Calculated properties

| Crystal | Symmetry | Theory | Magnetic moment [μB per atom] |
|---|---|---|---|
| TiBr2 | Fm-3m | r2SCAN+rVV10 | 0.67 |